DFT results

(Ca, Ti)-codoped AlN in the rocksalt structure (16.7% and 16.7% of cation sites, respectively), stress-free, one quasi-random Al32Ca8Ti8N48 cell | r²SCAN+rVV10 | Al effective coordination number: 5.6 | mean bond length around Al: 2.056 angstrom | Ti effective coordination number: 5.2 | mean bond length around Ti: 2.050 angstrom | Ca effective coordination number: 5.8 | mean bond length around Ca: 2.262 angstrom
B1 MgO with 2 substitutional Sr on the Mg sublattice per 16-formula-unit supercell, one quasi-random cell, stress-free, space group Fmmm, pseudocubic axes a ≤ b ≤ c | PBEsol on r²SCAN+rVV10 geometries (remark: this method missed its lab check) | ion-clamped dielectric constant in the a direction: 3.40 | ε∞ along b: 3.40 | ε^∞_cc: 3.40
initially bare InP(110), after adsorbing 16.3 Cl per nm², removal of one surface atom as InCl(g), 1.47 nm² cell | r²SCAN+rVV10 (remark: not checked against measurements; a rebuilt layer, which a real surface needn't reach; an upper bound) | lowest-energy removal cost among the sites examined, any ligands taken off the surface: 2.80 eV
the gas-phase dissociation V(OMe)2 → V(OMe) + OCH3 | B2GP-PLYP-D3(BJ)//ωB97X-D3(BJ) (remark: not checked against measurements) | D_0: 4.95 eV
oxygen interstitial in a-InGaZnO4, at a site where it rests at charge 0 as a peroxide ion, with O bonded to Ga at 1.98 Å, Zn at 2.23 Å, In at 2.25 Å, and O bonded to Ga at 1.97 Å, Zn at 2.43 Å | DFT-r2SCAN (remark: a learned potential made the glass; not checked against measurements, and a related check on crystals missed; the RPA puts such levels lower in energy; one site in one model) | transition level (0/−2) below Ec: 1.16 eV
a-Ta2O5 slab with 4.7 surface OH per nm², reaction MoF6 → MoF5* + F* (with one of the surface's O pulled off it and onto the Mo in the product's settled form), 1.27 nm² cell | ωB97M-V//r²SCAN+rVV10 (remark: not checked against measurements; one patch of a glass that a learned potential made; the slab has a lower form) | annealed-surface reaction energy, separated reactants to adsorbed products: -2.08 eV
bond scission of adsorbed CHCHCHCHCH that gives CHCHCHCHC* and H* on rhodium (111) | optB88-vdW//rev-vdW-DF2 (remark: not checked against measurements) | reaction energy at infinite separation of the adsorbed species: -0.20 eV
methyl-functionalized amorphous SiO2 (model of SiOCH) with 2.8 Si-CH3/nm² and 1.4 OH/nm², reaction O-H* + Hf(MeCp)2Me2 → O-Hf(MeCp)Me2* + MeCpH (Hf(MeCp)2Me2 = dimethylbis(methylcyclopentadienyl)hafnium), 1.45 nm² cell, gas at 10 Pa | transition-state theory on r²SCAN+rVV10 (remark: this method missed its lab check on sticking probabilities; one patch of a glass that a learned potential made; the slab may have a lower form; with estimated vibrations) | log10 of the pre-exponential factor for the reaction from the adsorbed state in s⁻¹ at 250 °C: 11.2 | log10 of the first-order rate constant for reaction of the adsorbed species, in s⁻¹, at 250 °C: -0.4
gas-phase dissociative electron attachment e⁻ + WO2(NMe2)2 → WO2(NMe2)⁻ + NMe2 | B2GP-PLYP-D3(BJ)//ωB97X-D3(BJ) (remark: not checked against measurements) | 0 K thermochemical limit for the reaction: 2.31 eV
As_N defect in a freestanding h-BN monolayer | rev-vdW-DF2 (remark: the electrons may not be bound; such values missed their lab check) | acceptor level (0/−1) above Ev: 4.77 eV | vacuum-referenced (0/-1) charge transition level: -1.20 eV
m-zirconia, Os replacing Zr, net spin 0 μB at charge -2 and 1 μB at charge -3, in a metastable form at charge -2 | HISS (remark: a lower electronic state was found; one charge is never the lowest (negative U); such values missed their lab check) | structural relaxation energy of the q = -2 state from the atomic positions of the q = -3 state: 2.17 eV
wurtzite-type GaN with gadolinium substituted on 16.7% of the cation sites, (0001) film at +3% biaxial strain, one quasi-random Ga40Gd8N48 cell, single domain | DFT (LDA) (remark: the same calculation in r2SCAN+rVV10 missed its lab check) | piezoelectric strain coefficient d33,f of a clamped thin film, normal to the film plane: 7.26 pm/V
aqueous half-reaction [Fe(C4H4O6)(H2O)4]⁺ + e⁻ ⇌ [Fe(C4H4O6)(H2O)3] + H2O, ligand, in any protonation state: L-tartrate | ωB97M-V/SMD//B3LYP-D4 with 12 explicit outer waters (remark: the method's mean absolute error on like measurements is 0.19 V) | E⁰ vs. standard hydrogen electrode: 0.92 V
gallium at the Σ5 (310)[001] symmetric tilt grain boundary in fcc copper, substituting for Cu 1.1 Å from the boundary plane, one solute atom per 0.81 nm² | DFT-r2SCAN (remark: this method missed its lab check) | dopant or impurity segregation energy, bulk Cu substitutional site as zero (negative if trapped): -0.19 eV
the gas-phase dissociative ionization e⁻ + PbMe → Pb + CH3⁺ + 2 e⁻ | B2GP-PLYP-D3(BJ)//ωB97X-D3(BJ) (remark: not checked against measurements; an atom's spin-orbit lowering may be too small) | 0 K thermochemical limit for the reaction: 11.36 eV
SiMe2(NMe2)2 adsorbed on hydroxylated bixbyite Y2O3(111), with 3.1 bridging OH per nm², coverage 0.52 per nm², intact | r²SCAN+rVV10 | shortest bond from adsorbate N to surface Y: 2.75 angstrom | largest Si-N bond length change upon adsorption: 0.053 angstrom | largest C-N bond length change upon adsorption: 0.035 angstrom
unsupported (011) nanosheet comprising 8 cationic layers of m-Hf0.5Zr0.5O2 (P21/c), Hf and Zr in alternate planes, 2×1 cell, bare | PBEsol on r²SCAN+rVV10 geometries (remark: not checked against measurements) | E_surf (mean of both faces): 1.56 J/m2 | excess energy over the monoclinic bulk crystal (space group P21/c): 457.1 meV per cation | abs. face-to-face vacuum-level offset: 0.00 eV
hydroxylated α-Al2O3(0001), with 15.3 bridging OH per nm², ordered monolayer of the aminosilane C22H49NSi (O-H* + R-SiMe2(NMe2) → O-SiMe2R* + HNMe2, R = octadecyl), 2.04 molecules per nm², 2 per cell | rev-vdW-DF2 (remark: this kind of calculation missed its lab check; such tilts were far too large) | average tilt of the tails away from the perpendicular to the surface: 66 deg
the gas-phase dissociative ionization e⁻ + TeCl(OiPr) → Te(OiPr)⁺ + Cl + 2 e⁻ | PBE0-D3(BJ)//ωB97X-D3(BJ) (remark: not checked against measurements) | 0 K thermochemical limit for the reaction: 10.75 eV
thermal ALD of RuAl on Al-terminated RuAl(100) from Ru(C6H6)(chd), then Al(N(CH3)2)3, then H2, doses: 10 Pa for 2 s then 100 Pa for 10 s then 100 Pa for 10 s, with 5 s purges, chd: 1,3-cyclohexadiene | a mean-field microkinetic model on RPBE//rev-vdW-DF2 (worse than guessing on published processes) (remark: this model missed its lab check; growth from the precursor alone may be false; the model has no sink for the precursor's carbon, so any that stays limits growth; some by-products' volatility is assumed; the cycles deposit an excess of the co-reactant's metal; the co-reactant alone keeps depositing its own metal) | net number of Al atoms deposited per unit area per cycle at 300 °C: 11 atoms/nm² | net number of Ru atoms deposited per unit area per cycle at 300 °C: 0.00 atoms/nm² | net number of Al atoms deposited per unit area per cycle at 400 °C: 39 atoms/nm² | net number of Ru atoms deposited per unit area per cycle at 400 °C: 0.00 atoms/nm²
tetragonal PbTiO3(001) film (space group P4mm) between two short-circuited SrO-terminated SrRuO3(001) electrodes, 17 cation planes thick, ending in TiO2, cubic perovskite SrRuO3 strained to fit the film, abrupt single-domain model, with Hf in place of all the outermost cations at its top interface, polarized away from the top interface | r²SCAN+rVV10 (remark: not checked against measurements; sensitive to spin; carriers spilled into the film in r2SCAN+rVV10, so barriers and fields reflect a pinned band edge, not the interface) | internal electric field along the film normal (positive along the polarization): -4.3 MV/cm
gaseous TiMeCl2⁻, triplet, anion of: dichloro(methyl)titanium | ωB97X-D3(BJ) | charge on the Ti atom from Hirshfeld population analysis (HPA): 0.17 e | total Hirshfeld charge of the methyl group: -0.37 e | algebraically smallest Hirshfeld charge of an individual chlorine atom: -0.42 e | maximum Hirshfeld partial charge among the Cl atoms: -0.39 e | unpaired spin population on titanium from Hirshfeld analysis: 1.88 | Hirshfeld spin population on CH₃: 0.05
bond scission of adsorbed BBB that gives B2* and B* on molybdenum (321) | RPBE//rev-vdW-DF2 | Ea from the adsorbed reactant: 1.16 eV
Al(N(CH3)2)(EtCp) adsorbed on Al/Co-terminated CoAl(110) | RPBE//rev-vdW-DF2 (remark: the same calculation in rev-vdW-DF2 missed its lab check) | formation energy w.r.t. Al(s) + CH4(g) + NH3(g) + H2(g): 9.20 eV